a shorted capacitor of tetragonal (P4mm) KNbO3 (001) between Co-ended CoAl(001) electrodes, 16 cation planes thick, ending in NbO2 below and KO above, CsCl-type CoAl strained to fit the film, abrupt single-domain model, polarized toward the top interface, reached by spontaneous reversal from the opposite polarity, at the interface that the polarization points toward by r2SCAN+rVV10 (remark: not checked against measurements) → areal number density of film O to electrode Co contacts 6.3 per nm², length of the shortest contact between oxygen in the film and cobalt in the electrode 1.94 Å, ⟨d⟩ of O(film)–Co(electrode) contacts 1.94 Å, areal number density of film K to electrode Co contacts 31.7 per nm², length of the shortest contact between potassium in the film and cobalt in the electrode 2.38 Å, ⟨d⟩ of K(film)–Co(electrode) contacts 3.30 Å
a shorted capacitor of wurtzite ZnO (0001) between Co(0001) electrodes, 8 cation planes thick, hcp Co strained to fit the film, abrupt single-domain model, at the interface that the polarization points away from by r2SCAN+rVV10 (remark: not checked against measurements; an electrode reconstructed) → areal number density of film O to electrode Co contacts 19.4 per nm², length of the shortest contact between oxygen in the film and cobalt in the electrode 2.02 Å, ⟨d⟩ of O(film)–Co(electrode) contacts 2.19 Å, areal number density of film Zn to electrode Co contacts 16.6 per nm², length of the shortest contact between zinc in the film and cobalt in the electrode 2.74 Å, ⟨d⟩ of Zn(film)–Co(electrode) contacts 2.83 Å